Simulation summary

chalcopyrite-type LiN<sub>2</sub>P | r2SCAN meta-GGA (remark: signs depend on the cell's orientation) | piezo coefficient d14 1.2 pC/N | piezo coefficient d36 9.5 pC/N
ordered AlSb<sub>0.75</sub>As<sub>0.25</sub> (P-43m, #215) | r2SCAN+rVV10 and r2SCAN (remark: signs depend on the cell's orientation) | piezo coefficient d14 2.0 pC/N
Al<sub>2</sub>Se<sub>3</sub> (aluminium selenide) (Cc, #9) | r2SCAN+rVV10 and r2SCAN (remark: signs depend on the cell's orientation) | piezo coefficient d31 -0.3 pC/N | piezo coefficient d32 0.4 pC/N | piezo coefficient d33 0.0 pC/N | piezo coefficient d35 0.7 pC/N
Ag<sub>2</sub>CaGeS<sub>4</sub> (I222, #23) | r2SCAN meta-GGA (remark: signs depend on the cell's orientation) | piezo coefficient d14 64.4 pC/N | piezo coefficient d25 29.7 pC/N | piezo coefficient d36 64.2 pC/N